We ran DFT (PBE) on Nb₂WMo (space group Pmm2) and found that its volume is 16.9 Å³ per atom.
We ran hybrid DFT (HSE06) on TiGe (space group F-43m) (remark: doubtful: the step to a band edge, which was taken from another method's bands, may not hold here) and found that its calculated lowest direct bandgap is 0.866 eV.